{"compound": "Ca₄LiB₃N₆", "space_group": "Im3̄m", "system": "cell parameters taken from LiSr₄B₃N₆", "method": "r²SCAN", "remark": "doubtful: two programs disagree under PBEsol", "lowest optical phonon frequency at Γ (imaginary shown as negative) [cm-1]": 34.54}
{"compound": "CS₁₄", "space_group": "R3̄m", "system": "at a pressure of 6 GPa", "method": "HSE06+D3", "lowest optical phonon frequency at Γ (imaginary shown as negative) [cm-1]": 35.46}